DFT-r2SCAN gives cubic elemental ruthenium (space group Fm-3m) (uniaxial deformation normal to the (100) planes, Poisson effect suppressed) (remark: run without spin, though a magnetic state lies lower at the highest stress) a distance between the Ru-Ru neighbours that the load stretches most (at 0% tensile strain) of 2.676 Å, a distance between the Ru-Ru neighbours that the load stretches most (at 1.2% tensile strain) of 2.692 Å, a distance between the Ru-Ru neighbours that the load stretches most (at 3% tensile strain) of 2.717 Å and a distance between the Ru-Ru neighbours that the load stretches most (at 6% tensile strain) of 2.758 Å.